Computed values

BiSb5SeTe8 [P1], neutral tellurium monovacancy (site 3 of 8), pure-element reservoirs, 30-atom supercell
functional: PET-OMat-S+D3(BJ) (machine-learned potential)
formation energy E_f: 1.85 eV

AuCu6Sn5 [P-6m2], neutral tin self-interstitial, pure-element reservoirs, 36-atom supercell
functional: r2SCAN+rVV10
formation energy E_f: -0.01 eV